Simulation summary

LaAg3In2(10-10) slab in P6_3/mmc, hexagonal, 8.3 Å thin film | r2SCAN | surface energy γ: 0.85 J m-2
RhNi3, slab model of the (100) surface, t_film ≈ 8 Å, surface ∥ parent {0001}_hex, Pd replacing the outermost Ni | LDA | average DOS within approximately ±0.2 eV of the Fermi level: 1.615 states/eV per atom | spin polarization near EF: -20.86 % | maximum local spin moment: 0.749 Bohr magnetons
CoPt3Se8 in R-3m, rhombohedral, atomically thin sheet, 2 layers thick | SG4 | average DOS within approximately ±0.2 eV of the Fermi level: 0.527 states/eV per atom
Zr8NO2 in P-3m1 | r2SCAN+D3(BJ) | atomic volume: 18.3 Å³ per atom
Zr10MnSb5 in C2 | EV93 | average DOS within approximately ±0.4 eV of the Fermi level: 0.837 states/eV per atom | spin polarization near EF: -0.81 % | maximum local spin moment: 3.007 Bohr magnetons
LaPdSb2 in P4/nmm | PBEsol | atomic volume: 24.8 Å³ per atom
wurtzite ZnSe, Be replacing Zn, 1/24 substitution | LDA | computed width of the largest electronic gap close to EF: 1.212 eV | computed energy separation between the highest filled and lowest empty states: 1.212 eV; vs expt.: undoped ZnSe (wurtzite, P63mc): band gap 2.8 eV
CoNi2Zn(11-20) slab in R-3m, rhombohedral, 5.0 Å thin film | r2SCAN | work function: 4.38 eV
Pd2Al in Pnma, orthorhombic | r2SCAN+rVV10 | atomic volume: 14.2 Å³ per atom
PtCu5Zn6 in Immm, orthorhombic | MACE-MPA-0 (machine-learned potential) (remark: without LO-TO splitting) | ω_max(Γ): 193 cm-1
Ga4NP2As in Cm, monoclinic, Te replacing P (site 2 of 4), 1/12 substitution | r2SCAN | ΔE_sub: 1.61 eV
CoRh2Se2S2 in Imma, orthorhombic | r2SCAN | mean interatomic distance between selenium and its 4 nearest neighbouring atoms: 2.417 Å
alpha-TeO2 in P41212, W substituting for Te, 1 in 8 | r2SCAN+rVV10 | M_tot per cell: 2 Bohr magnetons
HfTe5 in Cmcm, orthorhombic, Sc replacing Hf, 1/6 substitution | HSE06 | computed energy separation between the highest filled and lowest empty states: 0.000 eV
Zr2Ni7(001) slab in C2/m, monoclinic, 6.0 Å thin film | HSE06 | work function: 4.81 eV
CuPbAsO4 in P-1, neutral Cu-on-Pb antisite, 28-atom cell | HSE06 | computed width of the largest electronic gap close to EF: 2.345 eV | computed energy separation between the highest filled and lowest empty states: 0.841 eV | M_tot per cell: 1 Bohr magnetons | maximum local spin moment: 0.763 Bohr magnetons
In2Au2Sn(010) slab in P2_1/m, monoclinic, 4.7 Å thin film | LDA (remark: doubtful: it includes the strain energy of another functional's geometry) | surface energy γ: 0.86 J m-2
Hf2ZrN(100) slab in Cmmm, orthorhombic, 7.2 Å thin film | N12 (remark: doubtful: it includes the strain energy of another functional's geometry) | surface energy γ: 2.03 J m-2
Ti2Ru(110) slab in Cmcm, orthorhombic, 8.9 Å thin film | PBEsol | surface energy γ: 2.72 J m-2
Ti3Ni4Zn in C2/m, monoclinic | HSE06 | computed band gap: 0.00 eV
CaMgAu2 in P4/mmm, tetragonal, neutral Mg monovacancy, 32-atom host supercell | r2SCAN | average displacement of first-nearest-neighbor atoms away from the defect site: 0.011 Å | maximum atomic displacement in the host lattice: 0.118 Å
Ta4Nb2C3 in P3m1, trigonal | PBEsol | average DOS within approximately ±0.4 eV of the Fermi level: 0.342 states/eV per atom
rock-salt NpAs(001) slab, 5.7 Å thin film | PBEsol | average DOS within approximately ±0.2 eV of the Fermi level: 3.344 states/eV per atom | spin polarization near EF: 97.19 % | maximum local spin moment: 3.491 Bohr magnetons
InGa6P7 in Imm2, neutral P vacancy (site 4 of 4), 28-atom cell | HSE06 | computed width of the largest electronic gap close to EF: 1.370 eV | computed energy separation between the highest filled and lowest empty states: 0.000 eV